First-principles data

At the PBEsol level, CoMnSn2 (Fm-3m) (remark: not the ground state) shows a maximum site-projected spin moment of 2.531 Bohr magnetons.
At the LAK level, rock-salt HoN (remark: not the ground state) shows a maximum site-projected spin moment of 3.870 Bohr magnetons. Measurements on it find an ordered moment of 8.9 μB (rock salt, for Ho).
According to HSE06, neutral V_Si (site 7 of 15) in ordered Ge0.0625Si0.9375 (Cm) (simulation box of 48 atoms) has a maximum site-projected spin moment of 0.211 Bohr magnetons.
According to LAK, FeMnO8Ta2 (Cm) has a maximum site-projected spin moment of 4.128 Bohr magnetons.
At the LDA+U level, F4MnNi (Cmmm) shows a maximum site-projected spin moment of 4.665 Bohr magnetons.
According to HSE06, a sheet of H4FeMnO4 (P2/m) (2 layers) (remark: not the ground state) has a maximum site-projected spin moment of 4.308 Bohr magnetons.
At the HSE06 level, GdO3Sc (Pnma) shows a maximum site-projected spin moment of 6.867 Bohr magnetons.
According to PBEsol, Cr3Si (Fm-3m) (remark: doubtful) has a maximum site-projected spin moment of 0.575 Bohr magnetons.
At the PBEsol level, ThCr2Si2-type As2CeNi2 shows a maximum site-projected spin moment of 0.193 Bohr magnetons.
At the rVV10 level, H2CrO2 (Cmc21) (remark: not the ground state) shows a maximum site-projected spin moment of 2.988 Bohr magnetons.
According to HSE06, a two-dimensional (2D) nanosheet of Se2V (in-plane strain εxx = εyy = +1.5%) (remark: not the ground state) has a maximum site-projected spin moment of 1.330 Bohr magnetons.
At the PBE+D3(BJ) level, a two-dimensional (2D) nanosheet of ScTe10V (Amm2) (N = 2 layers) shows a maximum site-projected spin moment of 1.121 Bohr magnetons.